Computed values

- Ca<sub>2</sub>LaIn in P4/mmm, No. 123: DFT-r2SCAN energy of formation -0.3 eV/atom
- monoclinic Br6ThTl2 in P21/c: r²SCAN+rVV10 energy of formation -1.5 eV/atom